Calculated properties

cooperite (PtS), (001)-plane biaxial strain: +1.5%, cell clamped out of plane by GFN1-xTB (tight binding) (remark: doubtful: it relaxed to a cell whose proportions differ from the given one's by over 8%) => lowest optical phonon at the zone centre (negative if imaginary) 75.76 cm⁻¹
VRu2NbO8 (Pm, monoclinic) by PET-OMat-S (machine-learned potential) => lowest optical phonon at the zone centre (negative if imaginary) -95.31 cm⁻¹
LuPb2TaO6 (R3, rhombohedral) by GGA-PBEsol => lowest optical phonon at the zone centre (negative if imaginary) 52.05 cm⁻¹
TaRuN2 (P-3m1, trigonal) by PET-OMat-S (machine-learned potential) => lowest optical phonon at the zone centre (negative if imaginary) -66.30 cm⁻¹
ordered MoSe1.5Te0.5 (P3m1, trigonal), -2% biaxial strain parallel to (0001) by PBE+D3(BJ) => lowest optical phonon at the zone centre (negative if imaginary) 31.50 cm⁻¹
Rb4TiPtBr12 (P-3m1, trigonal) by PET-MAD-S 1.6+D3(BJ) (machine-learned potential) => lowest optical phonon at the zone centre (negative if imaginary) 14.55 cm⁻¹
Ir3PdFe3 (R3) by PET-OMat-S (machine-learned potential) => lowest optical phonon at the zone centre (negative if imaginary) 99.29 cm⁻¹
In3Ga4As7 (R3m, rhombohedral) by PET-MAD-S 1.6 (machine-learned potential) => lowest optical phonon at the zone centre (negative if imaginary) 28.92 cm⁻¹
Mg4SSeTe2 (Pm, monoclinic) by PET-OMat-S+D3(BJ) (machine-learned potential) => lowest optical phonon at the zone centre (negative if imaginary) 29.92 cm⁻¹
TiHfRu2N2 (P4mm, tetragonal) by PET-OMat-S (machine-learned potential) => lowest optical phonon at the zone centre (negative if imaginary) -325.9 cm⁻¹
ordered Ge0.75Si0.25 (P3m1, trigonal) by DFT-LDA => lowest optical phonon at the zone centre (negative if imaginary) 63.93 cm⁻¹
MgAuP (P-62m) by DFT-LDA => lowest optical phonon at the zone centre (negative if imaginary) -57.71 cm⁻¹
WMoS2Se2 (P3m1, trigonal), (0001)-plane biaxial strain: +2%, cell clamped out of plane by r2SCAN+rVV10 => lowest optical phonon at the zone centre (negative if imaginary) 14.78 cm⁻¹
AgCrS2 (R3m, rhombohedral) by PET-OMat-S (machine-learned potential) => lowest optical phonon at the zone centre (negative if imaginary) 28.43 cm⁻¹
AuI (P63mc, hexagonal) by DFT-LDA => lowest optical phonon at the zone centre (negative if imaginary) 15.76 cm⁻¹
ZrCoBi (F-43m, cubic), uniaxially strained by -1.5% along [001], zero transverse strain by GGA-PBEsol => lowest optical phonon at the zone centre (negative if imaginary) 179.6 cm⁻¹, mean electronic relative permittivity 19.87, long-wavelength refractive index (mean over directions) 4.458
YLuCl6 (C2, monoclinic), uniaxially strained by +1% along [100], zero transverse strain by PBE+D3(BJ) => lowest optical phonon at the zone centre (negative if imaginary) 49.25 cm⁻¹
C (Fd-3m), +1% biaxial strain in the (110) plane by GGA-PBE => lowest optical phonon at the zone centre (negative if imaginary) 1257 cm⁻¹
ZnInAlO4 (Imma) by MACE-MPA-0 (machine-learned potential) => lowest optical phonon at the zone centre (negative if imaginary) 98.43 cm⁻¹
LaBi2O4Cl (P4/mmm) by r²SCAN => lowest optical phonon at the zone centre (negative if imaginary) 51.81 cm⁻¹
CdI2, freestanding sheet, biaxially strained in plane by +3% by r²SCAN => lowest optical phonon at the zone centre (negative if imaginary) 48.63 cm⁻¹
Zn2Pb (Fd-3m, cubic) by GGA-PBE => lowest optical phonon at the zone centre (negative if imaginary) 54.89 cm⁻¹
alpha-PbO2-type SnO2, -2.25% strain applied along the [100] axis by GGA-PBEsol => lowest optical phonon at the zone centre (negative if imaginary) 137.5 cm⁻¹, mean electronic relative permittivity 4.809, long-wavelength refractive index (mean over directions) 2.193 [measured: unstrained SnO2 (P42/mnm): refractive index 2 (at 589 nm); unstrained SnO2 (rutile, P42/mnm): electronic permittivity 3.9]
MoSi2-type Hf2Cu, +2.4% strain applied along the [001] axis by r²SCAN => lowest optical phonon at the zone centre (negative if imaginary) 123.5 cm⁻¹